First-principles data

I-42m Zr3GeO8(001) on Fm-3m K2PtCl6(100) / r2SCAN+rVV10 / interfacial work of separation 0.26 J m-2 / d_min (film–substrate) 2.72 Å / potential step due to the interface dipole 0.92 eV
stannite Ag2ZnSnS4 (001) with an orthorhombic HfSi (110) overlayer / r2SCAN+rVV10 with HSE06 band edges (remark: this method failed a lab check: a barrier's change between two metals on one substrate) / n-type Schottky barrier height 0.34 eV / p-type Schottky barrier height 0.98 eV
P42/mnm TiO2(101) on Fm-3m Ir(111) / r2SCAN+rVV10 (remark: this method missed its lab check) / clamped-ion relative permittivity of the film in the thickness direction 7.42
R-3m CdCN2(01-12) on P-3m1 CaMg2N2(10-11) / r2SCAN+rVV10 / interfacial work of separation 0.96 J m-2 / d_min (film–substrate) 2.17 Å / potential step due to the interface dipole 0.58 eV
fcc Pt (100)/spinel Co3O4 (100) junction / r2SCAN+rVV10 (remark: this method failed a lab check: work of separation) / interfacial work of separation 2.57 J m-2
In0.0625Ga0.9375As0.625Sb0.375/GaAs1−xSbx (x = 0.5), pseudomorphic on InAs0.375P0.625(001) / HSE06 + SOC / conduction-band offset (GaAs0.5Sb0.5 minus In0.0625Ga0.9375As0.625Sb0.375) 0.138 eV / valence-band offset (In0.0625Ga0.9375As0.625Sb0.375 minus GaAs0.5Sb0.5) -0.012 eV / calculated band gap of In0.0625Ga0.9375As0.625Sb0.375 0.467 eV / calculated band gap of GaAs0.5Sb0.5 0.593 eV
Ir(111) on BeAl2O4(100) (olivine structure) / r2SCAN+rVV10 (remark: this method failed a lab check: a work of adhesion's change between two substrates) / interfacial work of separation 1.50 J m-2 / effective work of adhesion min(W_sep, 2γ_metal) 1.50 J m-2 / angle of contact 119 degrees
4H-SiC (000-1) contacted by ZrOs2 / r2SCAN / interface energy E_int 1.05 J m-2
a-Ge0.9Zn0.1O1.9/GaN / r2SCAN with hybrid band edges (remark: a learned potential made the glass; this method failed a lab check: barrier for electrons) / CBO (Ge0.9Zn0.1O1.9 relative to GaN) 0.995 eV
L10 NbIr (101)/rock-salt CdO (100) junction / r2SCAN+rVV10 / d_min (film–substrate) 1.89 Å / potential step due to the interface dipole 0.73 eV
tetragonal SnO2 (110) with a B2 HoRh (110) overlayer / r2SCAN+rVV10 with HSE06 band edges (remark: this method failed a lab check: a barrier's change between two metals on one substrate; 4f levels left out) / n-type Schottky barrier height -0.44 eV / p-type Schottky barrier height 3.29 eV
film of Ni3Cr on a-HfO2 / r2SCAN with HSE06 band edges (remark: a learned potential made the glass; doubtful) / p-type Schottky barrier height 3.605 eV
ZnTe (001) contacted by PtAl2 / r2SCAN with HSE06 band edges (remark: this method failed its lab check) / n-type Schottky barrier height 1.27 eV / p-type Schottky barrier height 0.69 eV
I4/mmm ZrH2(101) on Ia-3 Lu2O3(110) / r2SCAN+rVV10 (remark: this method failed a lab check: work of separation) / interfacial work of separation 1.16 J m-2
a-Sc0.6Sr0.4O0.79N0.34/4H-SiC / r2SCAN with hybrid band edges (remark: a learned potential made the glass) / VBO (barrier for holes) 0.306 eV
B2 PrMg (111)/hexagonal Pm (0001) junction / r2SCAN+rVV10 / interfacial work of separation 1.84 J m-2 / d_min (film–substrate) 3.09 Å / Φ(PrMg) − Φ(Pm) -0.87 eV
NbS2/monolayer SnSe2 contact / r2SCAN+rVV10 / rigid work of separation 0.258 J m-2 / equilibrium interlayer distance d_eq 3.311 Å / WF of the contact 6.291 eV / sheet-induced vacuum level shift -0.251 eV
ScZn12 on GaAs(110) / r2SCAN / interface energy E_int 0.62 J m-2
Ta (110)/YTaO4 (010) / r2SCAN+rVV10 with HSE06 band edges / n-type Schottky barrier height 1.20 eV
P21/m TiS3(10-1) on P21/m ZrSe3(001) / r2SCAN+rVV10 with HSE06 band edges / valence-band offset (TiS3 minus ZrSe3) 0.17 eV / conduction-band offset (TiS3 minus ZrSe3) 0.31 eV
CdTe (001) contacted by Hf5Ge3 / r2SCAN / interface energy E_int 0.60 J m-2
hexagonal Ta2GaC (0001)/cubic MgS (100) junction / r2SCAN+rVV10 (remark: this method failed a lab check: work of separation) / interfacial work of separation 1.61 J m-2
AlAs1−xSbx (x = 0.1875)/Cd0.1875Mg0.8125S0.9375Te0.0625, pseudomorphic on Ge(110) / HSE06 + SOC (remark: this method failed a lab check: barrier for electrons) / conduction-band offset (Cd0.1875Mg0.8125S0.9375Te0.0625 minus AlAs0.8125Sb0.1875) 0.014 eV
Rh(001) on LaAlO3(10−14) (rhombohedral perovskite structure) / r2SCAN+rVV10 (remark: this method failed a lab check: a work of adhesion's change between two substrates) / interfacial work of separation 1.73 J m-2 / effective work of adhesion min(W_sep, 2γ_metal) 1.73 J m-2 / angle of contact 116 degrees